Calculations on interstitial Cl in amorphous Ga-Zn oxide (Ga:Zn = 1:5) (at a site where it rests at charge -1 as a chloride ion, with Cl bonded to Zn at 2.35 Å, Zn at 2.47 Å, Fermi level at the conduction band minimum, against ½Cl2) with r2SCAN (remark: a learned potential made the glass; not checked against measurements; one site in one model; includes a lasting rearrangement of the glass) yield a defect formation energy E^f[X^q] for q = -1 of -1.01 eV. Calculations on NH$_{2}$ on EtCp-precovered Mo(110) (2.3 EtCp/nm²) (A = 1.75 nm²) with r2SCAN+rVV10//rev-vdW-DF2 (remark: the same calculation in rev-vdW-DF2 missed its lab check on clean surfaces) yield a formation energy relative to NH$_{3}$(g) and H$_{2}$(g) of -1.05 eV. Calculations on Co(CH3NC(CH3)NCH2)(Me-amd) adsorbed on Co/Si-terminated CoSi2(110) (Me-amd: N,N'-dimethylacetamidinate) with RPBE//rev-vdW-DF2 (remark: the same calculation in rev-vdW-DF2 missed its lab check) yield a reaction energy to form it from solid cobalt and gaseous CH$_{4}$, NH$_{3}$ and H$_{2}$ of 11.60 eV. With HSE06, we obtain for a Si vacancy near the interface of Al2O3 on 4H-SiC(0001) (3.3 Å into the 4H-SiC from interface 1, the Si face, (0001), of 4H-SiC against Al2O3, at a site bonded to 4 C, Fermi level at the VBM of 4H-SiC, against Si) (remark: one site in one model; the defect moves or rebonds away from this site; not checked against measurements) an E^f (q = +2) of 3.90 eV, an E^f (q = +1) of 5.29 eV and an E^f (q = 0) of 7.40 eV. Calculations on atomic O adsorbed on Ru(10-15) precovered with 2.2 tmm per nm² (1.35 nm² cell, tmm: trimethylenemethane) with optB88-vdW//rev-vdW-DF2 (remark: the same calculation in rev-vdW-DF2 missed its lab check on clean surfaces; the layer rearranges into a lower form than its reference; the search may have missed a lower arrangement of the layer) yield a formation energy relative to H$_{2}$O(g) and H$_{2}$(g) of -0.92 eV and a coverage-induced change in adsorption energy from the clean surface (positive if weaker) of -0.09 eV. Calculations on Rh(CH$_{2}$CHCH$_{2}$) on Rh(100) with rev-vdW-DF2 (remark: this method missed its lab check) yield an E$_{form}$ (ref. Rh(s), CH$_{4}$(g), H$_{2}$(g)) of 2.42 eV. With HISS, we obtain for interstitial Si near the interface of Si4O5N2 on Si(001) (1.6 Å into the Si from interface 1, bonded to 1 N + 1 O + 1 Si at charge +2, bonded to 2 Si at charge -1, Fermi level at the VBM of Si, against Si) (remark: one site in one model; the defect moves or rebonds away from this site; not checked against measurements) an E^f (q = +1) of 3.00 eV and an E^f (q = 0) of 2.06 eV. Calculations on N(CH$_{3}$)$_{2}$/Al-terminated Al$_{3}$Ta(110) with an O precoverage of 8.6 nm⁻² (A = 1.4 nm²) with r2SCAN+rVV10//rev-vdW-DF2 (remark: the same calculation in rev-vdW-DF2 missed its lab check on clean surfaces; the surface itself rearranges; the layer rearranges into a lower form than its reference; the search may have missed a lower arrangement of the layer) yield an energy of formation from CH$_{4}$(g), NH$_{3}$(g) and H$_{2}$(g) of 0.07 eV and a coverage-induced change in adsorption energy from the clean surface (positive if weaker) of -0.76 eV. With r2SCAN, we obtain for Mg_Al near the a-Al$_{2}$O$_{3}$/a-InGaZnO$_{4}$ interface (0.5 Å into the amorphous Al2O3 from interface 2, at a site bonded to 4 O, Fermi level at the VBM of amorphous InGaZnO4, against hcp Mg and fcc Al) (remark: one site in one model; not checked against measurements) an E^f (q = -1) of 3.85 eV. With r2SCAN+rVV10, we obtain for an O vacancy near the interface of amorphous Al2O3 on monolayer MoS2 (5.2 Å into the amorphous Al2O3 from interface 1, at a site bonded to 3 Al, Fermi level at the VBM of monolayer MoS2, against O2 molecules) (remark: one site in one model; not converged with the cell's size; a lower structure may be missing; not checked against measurements) an E^f (q = +2) of 0.70 eV. With optB88-vdW//rev-vdW-DF2, we obtain for HfH(cyclo[CCHCHCHCH])Cp(NH) adsorbed on Hf/N-terminated HfN(100) (remark: the same calculation in rev-vdW-DF2 missed its lab check) a reaction energy to form it from solid hafnium and gaseous CH$_{4}$, NH$_{3}$ and H$_{2}$ of 5.46 eV. Calculations on S on O's site near the interface of amorphous HfO2 on monolayer MoS2 (5.5 Å into the amorphous HfO2 from interface 2, at a site bonded to 3 Hf, Fermi level at the VBM of monolayer MoS2, against orthorhombic S8 and O2 molecules) with HSE06+D3(BJ) (remark: one site in one model; not checked against measurements) yield an E^f (q = +3) of -0.04 eV, an E^f (q = +1) of 3.12 eV and an E^f (q = 0) of 4.27 eV.